* oxygen–platinum neutral-atom pair in isolation, most stable electronic state found, E = 0 for the dissociated atoms: scalar-relativistic LDA (remark: not checked against measurements; lacks spin-orbit coupling, which matters here) E_int at R = 1.4 Å -2.324 eV, E_int at R = 1.5 Å -4.892 eV
* L10 TiAl(111) with one adsorbed C atom per cell, surface area per cell: 111 Å²: r²SCAN avg. Al-C bond length, deposit–substrate 1.88 Å, avg. Ti-C bond length, deposit–substrate 2.22 Å
* ionizing collision of an electron with a free VO₂(OH) molecule producing VO(OH) + O⁺ + 2e: PBE0-D3(BJ)//ωB97X-D3(BJ) (remark: not checked against measurements) thermodynamic threshold (T = 0 K) 19.18 eV
* V_O defect in the interface region of a-Al₂O₃ on a-SiO₂, 5.2 Å into the amorphous Al2O3 from interface 1, total charge +1, reaction: H in the O vacancy → the vacancy + H on a nearby anion: HISS + transition-state theory with a kT/h prefactor (remark: one path at one site in one model; the products have a lower arrangement; not checked against measurements) log10(k_rev/s⁻¹) with zero-point energy correction at 125 °C 8.5, log10(k_rev/s⁻¹) with zero-point energy correction at 400 °C 10.5